Calculated properties

crystal & symmetry & system & theory & conduction band minimum below the vacuum level [eV] & experiment \\
\hline
AlAs & - & (110) film, about 12 Å thick & PBE0@PBE & 3.8 & - \\
SnGePCl & Pmn21 & sheet, 2 layers & r²SCAN+rVV10 & 4.6 & - \\
Al₂NP(112̄0) slab & R3m, no. 160 & 5.2 Å film & PBE & 4.4 & - \\
CdMgCl₄ & C2/m, no. 12 & two-dimensional structure, 5 layers & PBEsol+D3(BJ) & 3.9 & - \\
Al3BN4 & - & sheet & RPBE & 1.8 & - \\
GaAl4As5 & I-4 & (100) surface, 9.0 Å film & HSE06 & 4.2 & - \\
HfZrO4 & Cmmm & (010) surface, 10.4 Å film & PBE & 4.2 & - \\
Sc₂SnO₅(001) slab & Cmcm, no. 63 & 10.4 Å film & LDA & 2.5 & - \\
BaCd2Sb2 & P-3m1 & (10-11) surface, 11.2 Å film & PBE & 3.3 & - \\
Sc₂AlIn₃N₆(010) slab & C2/m, no. 12 & 14.3 Å film & PBE & 3.1 & - \\
AsI₃ & P3̄1m, no. 162 & two-dimensional structure, 1 layer & LDA & 4.2 & - \\
ZrTiO₄(001) slab & P2/c, no. 13 & 12.7 Å film & r2SCAN & 3.7 & - \\
K2Na3Cl5 & I4/mmm & (100) surface, 6.3 Å film & PBEsol & 1.8 & - \\
α-quartz SiO₂(101̄0) slab & P3₁21, no. 152 & 7.2 Å film & PBE & 5.4 & SiO2 (phase not stated): electron affinity = 0.9 eV \\
rock-salt MgS(001) slab & Fm3̄m, no. 225 & 10.4 Å film & r2SCAN & 2.3 & - \\
CdZnCl₄ & C2/m, no. 12 & two-dimensional structure, 1 layer & LDA & 4.1 & - \\